compound, system, theory, remark, segregation energy from a substitutional site in bulk TiSi2 (negative if bound) [eV]
"TiSi2 (Strukturbericht C54), (131) twin boundary, Zn on Ti site", "in place of one titanium atom 0.4 Å off the boundary plane, one impurity atom per 0.73 nm², indexed with a < b < c", r²SCAN, not checked against measurements, -0.15